First-principles data

## polar o-ZrO₂ co-doped on the cation sublattice with Mg (6.25%) and Nb (12.5%), σ = 0, Zr₂₆Nb₄Mg₂O₆₄ SQS (one configuration), monodomain, direction 1 = longest axis, direction 3 = +P defined from the fluorite structure
r2SCAN+rVV10 results
remark: not checked against measurements
piezo coefficient d33: -2.5 pm/V
piezo coefficient d31: -5.4 pm/V
piezo coefficient d32: -3.2 pm/V
piezo coefficient d15: -4.0 pm/V
piezo coefficient d24: 9.9 pm/V
effective piezoelectric coefficient d33,f of a clamped film along c: -4.91 pm/V

## Li and Zr co-doped wurtzite GaN (8.33% and 16.7% of cation sites, respectively), zero stress, one Ga₃₆Zr₈Li₄N₄₈ special quasirandom structure (SQS), single-domain
HSE06 hybrid DFT results
remark: the same calculation in r2SCAN+rVV10 missed its lab check
piezo coefficient d33: 9.6 pm/V
piezo coefficient d31: -3.4 pm/V
piezo coefficient d15: -3.5 pm/V
effective piezoelectric coefficient d33,f of a clamped film along c: 6.80 pm/V

## Hf₀.₅Zr₀.₅O₂:(Al,H) in the polar Pca2₁ phase, 3.12% cation-site Al and 1.56% anion-site H, σ = 0, Zr₁₆Hf₁₅AlO₆₃H SQS (one configuration), monodomain, direction 1 = longest axis, direction 3 = +P defined from the fluorite structure
r2SCAN+rVV10 results
remark: not checked against measurements
piezo coefficient d33: -2.8 pm/V
piezo coefficient d31: -2.6 pm/V
piezo coefficient d32: -2.3 pm/V
piezo coefficient d15: -2.8 pm/V
piezo coefficient d24: 7.5 pm/V
effective piezoelectric coefficient d33,f of a clamped film along c: -4.34 pm/V

## polar orthorhombic ZrO₂ (Pca2₁) with C on 3.12% of anion sites, charge-compensated by vacancies on 3.12% of O sites, fully relaxed (zero stress), Zr₃₂C₂O₆₀ supercell, single ferroelectric domain, Voigt axes 1 ∥ long lattice vector and 3 ∥ P counted from fluorite
DFT-LDA results
remark: not checked against measurements
piezo coefficient d33: -1.8 pm/V
piezo coefficient d31: 2.3 pm/V
piezo coefficient d32: -2.9 pm/V
piezo coefficient d15: 1.2 pm/V
piezo coefficient d24: 15.5 pm/V
effective piezoelectric coefficient d33,f of a clamped film along c: -2.10 pm/V

## polar o-HfO₂ co-doped on the cation sublattice with Al (3.12%) and P (3.12%), σ = 0, Hf₃₀AlPO₆₄ SQS (one configuration), monodomain, direction 1 = longest axis, direction 3 = +P defined from the fluorite structure
DFT-LDA results
remark: not checked against measurements; a more distorted form of the stress-free polar phase is lower
piezo coefficient d33: -2.0 pm/V
piezo coefficient d31: -3.1 pm/V
piezo coefficient d32: -2.1 pm/V
piezo coefficient d15: -2.5 pm/V
piezo coefficient d24: 9.9 pm/V
effective piezoelectric coefficient d33,f of a clamped film along c: -3.76 pm/V

## polar orthorhombic (Pca21) ZrO2 with Zn on 6.25% of the cation sites and Mo on 6.25% of the cation sites, stress-free, one quasi-random Zr28Zn2Mo2O64 cell, single domain, axis 1 the long one and 3 along the polarization as counted from fluorite
r2SCAN+rVV10 results
remark: not checked against measurements
piezo coefficient d33: -2.7 pm/V
piezo coefficient d31: -7.3 pm/V
piezo coefficient d32: -3.6 pm/V
piezo coefficient d15: -4.6 pm/V
piezo coefficient d24: 10.6 pm/V
effective piezoelectric coefficient d33,f of a clamped film along c: -5.61 pm/V

## polar orthorhombic (Pca21) Hf0.5Zr0.5O2 with K on 6.25% of the cation sites and compensating vacancies on 4.69% of the O sites, stress-free, one quasi-random Hf15Zr15K2O61 cell, single domain, axis 1 the long one and 3 along the polarization as counted from fluorite
DFT-LDA results
remark: not checked against measurements; a more distorted form of the stress-free polar phase is lower
piezo coefficient d33: -3.0 pm/V
piezo coefficient d31: 0.1 pm/V
piezo coefficient d32: -4.2 pm/V
piezo coefficient d15: -1.4 pm/V
piezo coefficient d24: 6.2 pm/V
effective piezoelectric coefficient d33,f of a clamped film along c: -4.37 pm/V

## wurtzite GaN with Ca on 8.33% of the cation sites and Nb on 4.17% of the cation sites, stress-free, one quasi-random Ga42Ca4Nb2N48 cell, single domain
GGA-PBEsol results
remark: the same calculation in r2SCAN+rVV10 missed its lab check
piezo coefficient d33: 4.9 pm/V
piezo coefficient d31: -2.3 pm/V
piezo coefficient d15: -3.7 pm/V
effective piezoelectric coefficient d33,f of a clamped film along c: 3.30 pm/V

## polar o-Hf₀.₅Zr₀.₅O₂ co-doped on the cation sublattice with Y (9.38%) and V (9.38%), σ = 0, Hf₁₃Zr₁₃Y₃V₃O₆₄ SQS (one configuration), monodomain, direction 1 = longest axis, direction 3 = +P defined from the fluorite structure
GGA-PBEsol results
remark: not checked against measurements; the polar phase is strongly distorted; uncertain, as one strain is very soft; functionals disagree widely
piezo coefficient d33: -14.4 pm/V

## Ca and Ge co-doped wurtzite GaN (12.5% and 12.5% of cation sites, respectively), zero stress, one Ga₃₆Ca₆Ge₆N₄₈ special quasirandom structure (SQS), single-domain
DFT-LDA results
remark: the same calculation in r2SCAN+rVV10 missed its lab check
piezo coefficient d33: 4.4 pm/V
piezo coefficient d31: -2.1 pm/V
piezo coefficient d15: -4.4 pm/V
effective piezoelectric coefficient d33,f of a clamped film along c: 2.98 pm/V

## polar o-Hf₀.₅Zr₀.₅O₂ co-doped on the cation sublattice with Ge (6.25%) and Ce (6.25%), σ = 0, Hf₁₄Zr₁₄Ge₂Ce₂O₆₄ SQS (one configuration), monodomain, direction 1 = longest axis, direction 3 = +P defined from the fluorite structure
r2SCAN meta-GGA results
remark: not checked against measurements; uncertain, as one strain is very soft
piezo coefficient d33: -2.7 pm/V
piezo coefficient d31: -6.9 pm/V
piezo coefficient d32: -2.3 pm/V
piezo coefficient d15: -9.2 pm/V
piezo coefficient d24: 16.0 pm/V

## wurtzite GaN with Sr on 25% of the cation sites and Ti on 25% of the cation sites, stress-free, one quasi-random Ga24Sr12Ti12N48 cell, single domain
DFT-LDA results
remark: the same calculation in r2SCAN+rVV10 missed its lab check
piezo coefficient d33: 11.5 pm/V
piezo coefficient d31: -4.6 pm/V
piezo coefficient d15: -5.3 pm/V
effective piezoelectric coefficient d33,f of a clamped film along c: 6.74 pm/V